First-principles data

Within HSE, a (110) slab of ScHfN2 (scandium hafnium nitride) (No. 123) (slab thickness = 6.7 Å) (remark: doubtful: it includes the strain energy of another functional's geometry) is found to have a surface energy of 1.53 J/m2.

A (110) slab of intermetallic RuCo4Ni (No. 38) (slab thickness = 4.3 Å) was studied in HSE (remark: doubtful: it includes the strain energy of another functional's geometry), where its surface energy equals 1.83 J/m2.

Within PET-MAD-S 1.6 (machine-learned potential), a (010) slab of intermetallic TiRh6Al5 (No. 65) (slab thickness = 12.6 Å) is found to have a surface energy of 1.81 J/m2.

A (101) slab of intermetallic Ti4CuBi2 (No. 140) (slab thickness = 4.4 Å) was studied in HSE (remark: doubtful: it includes the strain energy of another functional's geometry), where its surface energy equals 1.26 J/m2.

A (11-20) slab of AlGa4PSb4 (No. 160) (slab thickness = 8.5 Å) was studied in PET-OMAD-S (machine-learned potential), where its surface energy equals 0.51 J/m2.

Within BLYP, a (001) slab of Ni2SeTe2 (No. 2) (slab thickness = 9.9 Å) (remark: doubtful: it includes the strain energy of another functional's geometry) is found to have a surface energy of 0.04 J/m2.

Within SCAN+rVV10, the (110) surface of NbCoCuIn (F-43m) (6.5 Å film) (remark: doubtful: it includes the strain energy of another functional's geometry) is found to have a surface energy of 2.03 J/m2.

The (11-20) surface of PbS (P63/mmc) (8.1 Å film) was studied in WC (remark: doubtful: it includes the strain energy of another functional's geometry), where its surface energy equals 0.35 J/m2.

A (100) slab of Co3Si (cobalt silicide) (No. 139) (slab thickness = 7.1 Å) was studied in PET-OMat-S (machine-learned potential), where its surface energy equals 2.39 J/m2.

Within r2SCAN+SOC, a (100) slab of intermetallic MgGa2Al2 (No. 139) (slab thickness = 6.2 Å) is found to have a surface energy of 0.85 J/m2.

The (10-10) surface of NiGaF6 (R-3) (7.1 Å film) was studied in PET-OMat-S (machine-learned potential), where its surface energy equals 0.58 J/m2.

The (110) surface of TaNbW2 (P4/mmm) (11.3 Å film) was studied in r2SCAN+SOC, where its surface energy equals 2.98 J/m2.

Within MACE-MPA-0 (machine-learned potential), the (101) surface of Pd4Bi3 (I4/mmm) (10.4 Å film) is found to have a surface energy of 0.76 J/m2.

A (101) slab of GeMn2Se4 (No. 121) (slab thickness = 15.2 Å) was studied in LDA (remark: not the ground state; doubtful: it includes the strain energy of another functional's geometry), where its surface energy equals 0.46 J/m2.

A (110) slab of ordered Cd0.5Hg0.5S (No. 122) (slab thickness = 6.2 Å) was studied in HISS (remark: doubtful: it includes the strain energy of another functional's geometry), where its surface energy equals 0.38 J/m2.

A (11-20) slab of Ti2N (titanium nitride) (No. 162) (slab thickness = 10.2 Å) was studied in HISS (remark: doubtful: it includes the strain energy of another functional's geometry), where its surface energy equals 2.77 J/m2.

Within GGA-PBEsol, the (100) surface of CeTeCl (P4/nmm) (6.6 Å film) is found to have a surface energy of 0.48 J/m2.

Within LDA, the (110) surface of YZrZn2 (P4/mmm) (9.6 Å film) (remark: doubtful: it includes the strain energy of another functional's geometry) is found to have a surface energy of 1.43 J/m2.

Within MACE-MPA-0 (machine-learned potential), a (010) slab of TiNiGe (titanium nickel germanide) (No. 62) (slab thickness = 5.6 Å) is found to have a surface energy of 2.03 J/m2.

Within HSE, the (001) surface of Ca3VN3 (Cmcm) (10.0 Å film) is found to have a surface energy of 0.91 J/m2.

Within r2SCAN+rVV10, a (100) slab of intermetallic RuRhNi2 (No. 119) (slab thickness = 3.6 Å) is found to have a surface energy of 3.04 J/m2.

The (001) surface of Ti5Mo (P-1) (13.2 Å film) was studied in optPBE-vdW (remark: doubtful: it includes the strain energy of another functional's geometry), where its surface energy equals 1.86 J/m2.

Within GGA-PBEsol, a (010) slab of C3SiTa2W2 (No. 12) (slab thickness = 7.7 Å) is found to have a surface energy of 2.67 J/m2.

A (100) slab of intermetallic NbSn2 (No. 139) (slab thickness = 5.4 Å) was studied in HSE (remark: doubtful: it includes the strain energy of another functional's geometry), where its surface energy equals 1.36 J/m2.

Within rev-vdW-DF2, the (100) surface of Zr4PtGa (I422) (13.3 Å film) (remark: doubtful: it includes the strain energy of another functional's geometry) is found to have a surface energy of 2.07 J/m2.

A (100) slab of intermetallic BaPtPdIn2 (No. 129) (slab thickness = 9.5 Å) was studied in PET-MAD-S 1.6 (machine-learned potential) (remark: doubtful: the cells may differ in a second way, such as a distortion that only some of them made, so their differences needn't come from the stated change), where its surface energy equals 0.78 J/m2.

A (110) slab of intermetallic SrMg4 (No. 87) (slab thickness = 10.2 Å) was studied in HISS (remark: doubtful: it includes the strain energy of another functional's geometry), where its surface energy equals 0.67 J/m2.

A (110) slab of intermetallic Sc4CoNi3 (No. 123) (slab thickness = 6.6 Å) was studied in GGA-PBEsol, where its surface energy equals 1.60 J/m2.

Within LDA, the (001) surface of MgRuO4 (P21/c) (10.0 Å film) (remark: doubtful: it includes the strain energy of another functional's geometry) is found to have a surface energy of 1.42 J/m2.

Within GGA-PBEsol, a (10-10) slab of Ti6CoS2 (titanium cobalt sulfide) (No. 189) (slab thickness = 5.8 Å) is found to have a surface energy of 1.72 J/m2.

Within MACE-MPA-0 (machine-learned potential), a (101) slab of intermetallic Mg4Au5Al (No. 123) (slab thickness = 12.7 Å) is found to have a surface energy of 0.95 J/m2.

Within GGA-PBEsol, a (10-10) slab of Au3Bi5Sb (gold bismuth antimonide) (No. 157) (slab thickness = 11.7 Å) is found to have a surface energy of 0.54 J/m2.